{"formula": "ZnSc6Sb2", "sg": "P-62m, no. 189", "case": "Hf on the Sc site (HfSc) (12-fold site), dopant: Hf, 16.7%", "xc": "hybrid DFT (HSE06)", "density of states within about 0.4 eV of the Fermi energy [states/eV per atom]": 0.773}
{"formula": "PtRh7", "sg": "Fm-3m, no. 225", "case": "Ni on the Pt site (NiPt), sublattice concentration 1/4", "xc": "hybrid DFT (HSE06)", "density of states within about 0.4 eV of the Fermi energy [states/eV per atom]": 0.953}